Computed values

With r²SCAN, we obtain for zinc cyanamide (I4̄2d) an electron mass (in the ab plane) of 0.76 m_e and an electron mass (along c) of 0.82 m_e.

Calculations on CsAsPo₂ (R3̄m) with r2SCAN+rVV10 yield an electron mass (in the ab plane) of 0.045 m_e and an electron mass (along c) of 0.45 m_e.

Calculations on EuBi₂O₄Br (P4/mmm) with r²SCAN yield an electron mass (in the ab plane) of 17 m_e and an electron mass (along c) of 32 m_e.

With r2SCAN+rVV10, we obtain for YCl2 (R3m) an electron mass (in the ab plane) of 1.3 m_e and an electron mass (along c) of 19 m_e.

With r²SCAN, we obtain for YAgW₂O₈ (P1̄) an electron mass (at 12° from [1−1−1]) of 1.2 m_e, an electron mass (at 21° from [11−1]) of 1.6 m_e and an electron mass (at 16° from [1−11]) of 8.6 m_e.

With r²SCAN, we obtain for AgZnF3 (P4/mbm) an electron mass (in the ab plane) of 0.46 m_e and an electron mass (along c) of 0.41 m_e.

With r2SCAN+rVV10, we obtain for ZrTe₂Br₂ (C2/m) an electron mass (along [10−1]) of 0.12 m_e, an electron mass (at 4° from [101]) of 2.3 m_e and an electron mass (along b) of 2.7 m_e.

With r2SCAN+rVV10, we obtain for Tl₃Sm₂DyS₆ (C2/m) an electron mass (along a) of 0.62 m_e, an electron mass (along b) of 0.66 m_e and an electron mass (normal to the ab plane) of 6.5 m_e.

With r2SCAN+rVV10, we obtain for LiNO₃·3H₂O (Cmcm) an electron mass (along c) of 2.8 m_e, an electron mass (along b) of 3.0 m_e and an electron mass (along a) of 5.9 m_e.

With r2SCAN+U, we obtain for GaV₃O₈ (Cm) an electron mass (at 7° from c) of 3.8 m_e, an electron mass (at 7° from the normal to the bc plane) of 5.0 m_e and an electron mass (along b) of 5.8 m_e.

With r2SCAN+rVV10, we obtain for C₇H₄CuNS₂ (I4̄) an electron mass (in the ab plane) of 8.7 m_e and an electron mass (along c) of 4.9 m_e.

Calculations on Lu₃AlO₆ (Cmc2₁) with r²SCAN yield an electron mass (along a) of 0.39 m_e, an electron mass (along b) of 0.43 m_e and an electron mass (along c) of 0.46 m_e.

Calculations on C₈H₁₃N₂O₅P (Pc) with r2SCAN+rVV10 yield an electron mass (at 12° from a) of 2.8 m_e and an electron mass (at 12° from the normal to the ab plane) of 6.2 m_e.

With r2SCAN+rVV10, we obtain for Cs₄LaPm₃Se₈ (R3̄m) an electron mass (in the ab plane) of 0.51 m_e and an electron mass (along c) of 0.64 m_e.

With r²SCAN, we obtain for CsK₂AsF₆ (P2₁/c) an electron mass (at 3° from a) of 1.4 m_e, an electron mass (along b) of 2.0 m_e and an electron mass (at 3° from the normal to the ab plane) of 6.2 m_e.

Calculations on CuMnGaSe3 (Cm) with r²SCAN yield an electron mass (along b) of 0.15 m_e, an electron mass (at 8° from the normal to the ab plane) of 0.22 m_e and an electron mass (at 8° from a) of 0.29 m_e.

Calculations on TlLuS2 (P63/mmc) with r2SCAN+rVV10 yield an electron mass (in the ab plane) of 0.42 m_e and an electron mass (along c) of 0.48 m_e.

Calculations on KCuCoBr5 (C2/c) with r2SCAN+U+rVV10 yield an electron mass (along c) of 2.5 m_e.

Calculations on Cs₂Hg(CO₃)₂ (C2/m) with r²SCAN yield an electron mass (along b) of 0.32 m_e, an electron mass (at 3° from the normal to the ab plane) of 2.4 m_e and an electron mass (at 3° from a) of 9.0 m_e.

Calculations on lithium hydrogen sulfate (P2₁/c) with r2SCAN+rVV10 yield an electron mass (along b) of 0.56 m_e, an electron mass (at 40° from a) of 0.63 m_e and an electron mass (at 40° from the normal to the ab plane) of 0.64 m_e.

With r2SCAN+U, we obtain for Mg2CoTa2O8 (C2/c) an electron mass (at 14° from the normal to the ab plane) of 5.7 m_e, an electron mass (at 14° from a) of 10 m_e and an electron mass (along b) of 15 m_e.

Calculations on Hg₂CrPaO₆ (R3̄) with r2SCAN+U yield an electron mass (in the ab plane) of 0.56 m_e and an electron mass (along c) of 0.89 m_e.

Calculations on C₂₁H₁₄ClFO₂ (P1̄) with r2SCAN+rVV10 yield an electron mass (at 15° from [1−11]) of 9.9 m_e, an electron mass (at 22° from [110]) of 19 m_e and an electron mass (at 17° from [111]) of 29 m_e.

With r2SCAN+rVV10, we obtain for C₇H₅Cl₃O (P2₁/c) an electron mass (along b) of 4.0 m_e, an electron mass (at 3° from a) of 6.4 m_e and an electron mass (at 3° from the normal to the ab plane) of 25 m_e.